Simulation summary

Crystal	Symmetry	Theory	C44 [GPa]	Poisson's ratio (Voigt–Reuss–Hill average)	Calculated Vickers hardness (empirical relation) [GPa]	Longitudinal sound velocity v_l (polycrystalline) [km s⁻¹]	Isotropic aggregate V_S [km s⁻¹]	Debye characteristic temperature from elastic data [K]
Al2BP2As	P3m1	PET-MAD-S 1.6 (machine-learned potential)	54.10	0.234	9.099	7.551	4.447	556.6